{"formula": "SrLa5In6", "sg": "Immm", "case": "neutral La-on-In antisite (next to 6 In, 6 La and 2 Sr), 24-atom cell, from the pure elements", "xc": "PBEsol", "formation energy [eV]": 1.2}
{"formula": "Sc4InGa3N8", "sg": "P3m1", "case": "neutral Sc vacancy (site 4 of 4), 48-atom cell, from the pure elements", "xc": "BEEF-vdW", "remark": "doubtful: it includes the strain energy of another functional's geometry", "formation energy [eV]": 9.2}
{"formula": "PtRhScZn", "sg": "#216", "case": "V_Pt[0] center, 32-atom host supercell, chemical potentials taken from the elemental phases", "xc": "PBEsol", "formation energy [eV]": 2.0}
{"formula": "AsBr6Cs2Na", "sg": "#225", "case": "V_Cs[0] center, 30-atom host supercell, chemical potentials taken from the elemental phases", "xc": "HSE06", "remark": "doubtful: it includes the strain energy of another functional's geometry", "formation energy [eV]": 5.2}